ωB97M-V//ωB97X-D3(BJ) gives vapor-phase NH<sub>3</sub> addition to VOCl<sub>3</sub> producing V(NH<sub>2</sub>)(OH)Cl<sub>3</sub> (remark: not checked against measurements) an enthalpy of reaction at 298 K of 97.5 kJ/mol, a Gibbs free energy of reaction at 100 °C and 1 bar of 149.0 kJ/mol, a Gibbs free energy of reaction at 200 °C and 1 bar of 162.6 kJ/mol, a Gibbs free energy of reaction at 300 °C and 1 bar of 175.9 kJ/mol and a Gibbs free energy of reaction at 400 °C and 1 bar of 188.9 kJ/mol.
ωB97M-V//PBE0-D3(BJ) gives the gas-phase reaction Mo(CH2CHCH2)4 → Mo(CH2CHCH2)2 + CH2CHCH2CH2CHCH2 (remark: not checked against measurements; unsure, as CCSD(T) disagrees; a ground state's spin is unsure) a reaction enthalpy at 298 K of 214.8 kJ/mol.
r2SCAN-D4//ωB97X-D3(BJ) predicts that vapor-phase BH<sub>3</sub> addition to WOF<sub>4</sub> producing WH(BH<sub>2</sub>O)F<sub>4</sub> (remark: not checked against measurements) has an enthalpy of reaction at 298 K of -28.0 kJ/mol.
ωB97M-V//PBE0-D3(BJ) gives the gas-phase reaction AlMe2(OiPr) + NH3 → AlMe(NH2)(OiPr) + CH4 (remark: not checked against measurements) a reaction enthalpy at 298 K of -91.7 kJ/mol, a Δ<sub>r</sub>G (298 K, 1 bar) of -87 kJ/mol, a Δ<sub>r</sub>G (500 K, 1 bar) of -85 kJ/mol and a Δ<sub>r</sub>G (700 K, 1 bar) of -84 kJ/mol.
ωB97M-V//ωB97X-D3(BJ) gives the gas-phase ligand exchange WF6 + Si2H6 → WHF5 + SiH3SiH2F (remark: not checked against measurements) an enthalpy of reaction at 298 K of 52.5 kJ/mol, a Gibbs free energy of reaction at 100 °C and 1 bar of 33.0 kJ/mol, a Gibbs free energy of reaction at 200 °C and 1 bar of 28.5 kJ/mol, a Gibbs free energy of reaction at 300 °C and 1 bar of 24.2 kJ/mol and a Gibbs free energy of reaction at 400 °C and 1 bar of 19.9 kJ/mol.
r2SCAN+rVV10//PBE0-D3(BJ) gives the gas-phase reaction AlClF2 → AlClF + F (remark: not checked against measurements) a reaction enthalpy at 298 K of 634.0 kJ/mol.
PBE0-D3(BJ) predicts that the gas-phase reaction CH3CH2CCH → CH2CCH + CH3 has a reaction enthalpy at 298 K of 314.9 kJ/mol and a Δ<sub>r</sub>S(298 K, 1 bar) of 160 J/(mol K).
RPBE//PBE0-D3(BJ) gives the gas-phase reaction SiH3OCH3 → SiH3O + CH3 (remark: not checked against measurements) a reaction enthalpy at 298 K of 343.2 kJ/mol.